First-principles data

Ce$_{11}$BiO$_{24}$ (#164) was studied in DFT (r2SCAN), where its formation energy per atom equals -3.47 eV/atom.

YZr$_2$N (021) (#65) was studied in DFT (r2SCAN), where its work function φ equals 2.97 eV.

Within r²SCAN+rVV10, Cu$_2$MgRe$_2$Cl$_{12}$ (#3) is found to have a net magnetization of 0.00 μB/atom.

Within hybrid DFT (HSE06), KY$_2$AgTe$_4$ (#63) is found to have a calculated minimum vertical gap between the valence and conduction bands of 1.69 eV.

RuOF$_2$ (#65) was studied in DFT (r2SCAN), where its net magnetization equals 0.00 μB/atom.

Within DFT (r2SCAN), La$_5$Th$_3$Ge$_6$ (#146) is found to have a formation energy per atom of -0.87 eV/atom.

Within DFT (r2SCAN), LiScCo$_2$Sn$_2$ (#164) is found to have a formation energy per atom of -0.24 eV/atom.

Within DFT (r2SCAN), Tc$_3$CO (0001) (#164) is found to have a work function φ of 7.03 eV.

HgCd3Nb4O14 (C2) was studied in DFT (r2SCAN), where its modulus of elasticity in shear equals 54 GPa and its Young's modulus equals 142 GPa.

Within r²SCAN+rVV10, Pb$_2$Pa$_2$O$_7$ (210) (#227) is found to have a specific surface energy of 0.88 J m⁻².

LiMgScTe3 (P-31m) was studied in r²SCAN+rVV10, where its cell volume per atom equals 25.6 Å³ per atom.

Within r²SCAN+rVV10, HgF$_2$·H$_2$O (#62) is found to have a net magnetization of 0.00 μB/atom.

SrCa$_3$Cu$_4$N$_4$ (#115) was studied in DFT (r2SCAN), where its net magnetization equals 0.00 μB/atom.

BiO$_2$ (bismuth dioxide) (#33) was studied in G0W0@r²SCAN (with r²SCAN's spin-orbit coupling added), where its calculated G0W0+SOC direct band gap equals 2.48 eV and its calculated energy of the minimum direct gap above E$_g$ in G₀W₀ with SO coupling equals 0.07 eV.

Within r²SCAN+U, SrVSi$_2$O$_6$ (#15) is found to have an E(lowest non-FM order) − E(FM) of -38 meV per magnetic atom.

HfMnBi (#129) was studied in DFT (r2SCAN), where its cell volume per atom equals 21.1 Å³ per atom.

The (001) surface of Mg6Rh5Au (Cmmm) was studied in DFT (r2SCAN), where its specific surface energy equals 1.69 J m⁻².

Ca3N2 (C2/m) was studied in hybrid DFT (HSE06), where its calculated band gap equals 1.14 eV. Measurements on Ca3N2 (α, anti-bixbyite, Ia-3) find a band gap of 1.55 eV.

MgHfAs$_2$ (#58) was studied in DFT (r2SCAN), where its calculated band gap equals 0.00 eV.

Within DFT (r2SCAN), Li$_2$Fe$_3$Ir$_8$Al$_3$ (100) (#221) is found to have a specific surface energy of 2.70 J m⁻².

Within r²SCAN+rVV10, carbon dioxide phase I is found to have a calculated density of 1.81 g/cm^3, an energy above the lowest-energy combination of other phases of -217 meV/atom and an atomisation energy per atom of 5.85 eV/atom. As measured, it has a density of 1.56 g/cm³ (cubic, 194 K).

Within r²SCAN+rVV10, TiSnMoO$_7$ (#11) is found to have a cell volume per atom of 12.4 Å³ per atom.

AgI (silver iodide) (#15) was studied in HSE06+D3, where its formation energy per atom equals -0.24 eV/atom. As measured, AgI (hexagonal, P63mc) has a formation enthalpy of -14.9 kcal/mol.

AlB2-type magnesium diboride (0001) was studied in DFT (r2SCAN), where its work function φ equals 3.58 eV.